Simulation summary

| crystal | symmetry | functional | result |
|---|---|---|---|
| Hf1 La1 O6 Sb1 | P312, No. 149 | r2SCAN shifted to the HSE06 gap | long-wavelength refractive index 1.90; ion-clamped dielectric constant 3.62; refractive index n (λ = 589 nm) 1.93; double refraction at long wavelengths 0.060; Δn(589 nm) 0.064; Abbe number 44 |
| Na3 Np1 Sb2 Se6 | C2/m, No. 12 | r2SCAN+rVV10 shifted to the HSE06 gap | long-wavelength refractive index 2.91; ion-clamped dielectric constant 8.45; refractive index n (λ = 589 nm) 3.31; double refraction at long wavelengths 0.257; Δn(589 nm) 0.398; absorption threshold for vertical transitions at α = 1 μm⁻¹ 2.34 eV |